{"compound": "the intrinsic stacking fault on (111) in a random zinc-blende ZnSe0.25S0.75 alloy", "system": "without segregation", "method": "r2SCAN", "remark": "this method missed its lab check", "specific fault energy [mJ/m²]": 13.7}
{"compound": "gallium arsenide", "space_group": "F-43m", "system": "coherent twin interface on the (111) plane, rotation twin, hole density of 2×10²⁰ /cm³ in the valence band", "method": "r2SCAN", "remark": "not checked against measurements", "planar fault energy [mJ/m²]": 24.9}
{"compound": "GaP", "space_group": "P63mc", "system": "I1 stacking fault on (0001)", "method": "HSE06 on r2SCAN geometries", "remark": "not checked against measurements", "planar fault energy [mJ/m²]": -23.2}
{"compound": "carbon", "space_group": "Fd-3m", "system": "coherent twin interface on the (111) plane, 3% out-of-plane tensile strain, with work against the resulting constant stress counted in the energy", "method": "PBEsol on r2SCAN geometries", "remark": "not checked against measurements", "planar fault energy [mJ/m²]": 12.3}
{"compound": "boron nitride", "space_group": "F-43m", "system": "antiphase domain boundary on (110), with lateral offset from the ideal structure, compressive in-plane strain of 2% along both axes", "method": "HSE06 on r2SCAN geometries", "remark": "not checked against measurements", "planar fault energy [mJ/m²]": 6469}
{"compound": "zinc telluride", "space_group": "F-43m", "system": "intrinsic stacking fault (ISF) on (111), electron concentration 10×10²⁰ cm⁻³", "method": "HSE06 on r2SCAN geometries", "remark": "not checked against measurements", "planar fault energy [mJ/m²]": 17.9}
{"compound": "aluminum nitride", "space_group": "P63mc", "system": "(10-10) IDB*", "method": "PBEsol on r2SCAN geometries", "remark": "not checked against measurements", "planar fault energy [mJ/m²]": 252}
{"compound": "gallium nitride", "space_group": "P63mc", "system": "(11-20) IDB*", "method": "HSE06 on r2SCAN geometries", "remark": "not checked against measurements", "planar fault energy [mJ/m²]": 359}